Calculated properties

When the reaction 1/2 F2(g) → F(surface) on bare buckled-dimer Ge(100), p(2×2) cell, following fluorine adsorption to 3.1 × 10¹⁴ cm⁻² (surface area of 1.28 nm² per cell) is calculated with RPBE//r2SCAN+rVV10 (remark: r2SCAN+rVV10 missed its lab check on metals), the mean reaction energy (from zero up to this coverage) is -3.34 eV and the mean reaction energy (from 1.6 per nm² up to this coverage) is -3.30 eV.
We ran RPBE//r2SCAN+rVV10 on the reaction HI(g) → I(surface) + 1/2 H2(g) on Cu(111) slab, initially bare, with I surface coverage of 9.1 atoms per square nanometre (surface area of 0.66 nm² per cell) (remark: r2SCAN+rVV10 missed its lab check; a rebuilt layer, which a real surface needn't reach) and found that its mean reaction energy (from zero up to this coverage) is -0.63 eV.
We ran rev-vdW-DF2//r2SCAN+rVV10 on the reaction HCl(g) → HCl(surface, split or whole) on HCl/TiO₂(110) (rutile, 0.9 molecules nm⁻² adsorbed on the clean surface) (surface area of 1.15 nm² per cell) (remark: not checked against measurements; sensitive to the slab's thickness) and found that its mean reaction energy (from zero up to this coverage) is -1.33 eV.
We ran r2SCAN+rVV10 on the reaction OH(surface) + 1/2 F2(g) → F(surface) + 1/2 O2(g) + 1/2 H2(g) on F-substituted hydroxylated α-Al₂O₃(0001), initially 15.3 bridging OH per nm², with 10.2 per nm² of them replaced by F (surface area of 1.37 nm² per cell) (remark: not checked against measurements) and found that its mean reaction energy (from zero up to this coverage) is -0.88 eV.
We ran r2SCAN+rVV10 on the reaction 1/2 H2(g) → H(surface) on Ni(111) slab, initially bare, with H surface coverage of 6.4 atoms per square nanometre (surface area of 0.62 nm² per cell) (remark: this method missed its lab check) and found that its mean reaction energy (from zero up to this coverage) is -0.56 eV and its mean reaction energy (from 4.8 per nm² up to this coverage) is -0.60 eV.
We ran r2SCAN+rVV10 on the reaction HCl(g) → HCl(surface, split or whole) on hydroxyl-covered β-Ga₂O₃(010) (terminal OH: 5.8/nm², bridging OH: 5.8/nm²) after an uptake of 4.4 HCl/nm² (surface area of 1.37 nm² per cell) (remark: not checked against measurements) and found that its mean reaction energy (from zero up to this coverage) is -1.29 eV and its mean reaction energy (from 2.9 per nm² up to this coverage) is -0.94 eV.
We ran (RPA+rSE)@PBEsol//r2SCAN+rVV10 on the reaction HCl(g) → HCl(surface, split or whole) on wurtzite ZnO(10-10) (initially clean) at a coverage of 3.0 HCl/nm² (surface area of 1.34 nm² per cell) (remark: not checked against measurements) and found that its mean reaction energy (from zero up to this coverage) is -2.10 eV.
When the reaction H(surface) + HBr(g) → Br(surface) + H2(g) on Si₀.₅Ge₀.₅(100)-(2×1), initially with one H on each dimer atom, in which 3.3 H per nm² have been swapped for Br (surface area of 1.23 nm² per cell) is calculated with r2SCAN+rVV10 (remark: this method missed its lab check on metals; one random arrangement of the alloy), the mean reaction energy (from zero up to this coverage) is -0.93 eV and the mean reaction energy (from 1.6 per nm² up to this coverage) is -0.92 eV.
When the reaction HCl(g) → Cl(surface) + 1/2 H2(g) on bare buckled-dimer Si(100), p(2×2) cell, following chlorine adsorption to 3.4 × 10¹⁴ cm⁻² (surface area of 1.18 nm² per cell) is calculated with RPBE//r2SCAN+rVV10 (remark: r2SCAN+rVV10 missed its lab check on metals), the mean reaction energy (from zero up to this coverage) is -1.46 eV.
We ran r2SCAN+rVV10 on the reaction HCl(g) → HCl(surface, split or whole) on (001) surface of hydroxylated monoclinic HfO₂, 7.6 bridging OH groups per nm², following adsorption of 5.7 HCl per nm² (surface area of 1.05 nm² per cell) (remark: not checked against measurements; a rebuilt layer, which a real surface needn't reach) and found that its mean reaction energy (from zero up to this coverage) is -1.21 eV and its mean reaction energy (from 3.8 per nm² up to this coverage) is -0.45 eV.
When the reaction H(g) → H(surface) on 4H-SiC(0001), with one H on each top Si atom, after adsorbing 2.0 H per nm² (surface area of 0.98 nm² per cell) is calculated with RPBE//r2SCAN+rVV10 (remark: r2SCAN+rVV10 missed its lab check on metals; a rebuilt layer, which a real surface needn't reach; on the hexagonally stacked one of this polytype's two terraces), the mean reaction energy (from zero up to this coverage) is -1.58 eV.
When the reaction 1/2 N2(g) → N(surface) on Al(111) slab, initially bare, with N surface coverage of 3.6 atoms per square nanometre (surface area of 0.83 nm² per cell) is calculated with rev-vdW-DF2//r2SCAN+rVV10 (remark: r2SCAN+rVV10 missed its lab check; a rebuilt layer, which a real surface needn't reach), the mean reaction energy (from zero up to this coverage) is -1.56 eV and the mean reaction energy (from 1.2 per nm² up to this coverage) is -1.71 eV.
When the reaction HCl(g) → Cl(surface) + 1/2 H2(g) on Pt(111) slab, initially bare, with Cl surface coverage of 5.0 atoms per square nanometre (surface area of 0.80 nm² per cell) is calculated with rev-vdW-DF2//r2SCAN+rVV10 (remark: r2SCAN+rVV10 missed its lab check; r2SCAN+rVV10's magnetism here may be an artefact), the mean reaction energy (from zero up to this coverage) is -0.51 eV.
When the reaction N(surface) + 3 HCl(g) → 3 Cl(surface) + NH3(g) on initially clean AlN(10-10) with 1.1 nm⁻² of N replaced, each by 3 Cl (surface area of 0.93 nm² per cell) is calculated with rev-vdW-DF2//r2SCAN+rVV10 (remark: not checked against measurements), the mean reaction energy (from zero up to this coverage) is -4.99 eV.
When the reaction HI(g) → I(surface) + 1/2 H2(g) on Ag(111) slab, initially bare, with I surface coverage of 1.2 atoms per square nanometre (surface area of 0.86 nm² per cell) is calculated with RPBE//r2SCAN+rVV10 (remark: r2SCAN+rVV10 missed its lab check), the mean reaction energy (from zero up to this coverage) is -0.88 eV.
We ran HSE06//r2SCAN+rVV10 on the reaction S(surface) + H2O(g) → O(surface) + H2S(g) on O-substituted monolayer MoS₂ with 0.7 S atoms per nm² replaced (surface area of 1.40 nm² per cell) (remark: not checked against measurements) and found that its mean reaction energy (from zero up to this coverage) is 1.39 eV.